Simulation summary

| Crystal | Theory | Remark | Energy of reaction with all species adsorbed separately [eV] |
|---|---|---|---|
| reaction Zr(CH3)(Cp)* → Zr(Cp)* + CH3* on Al-terminated D023-ZrAl3(110) | rev-vdW-DF2 | this method puts whole depositions too far uphill | -0.08 |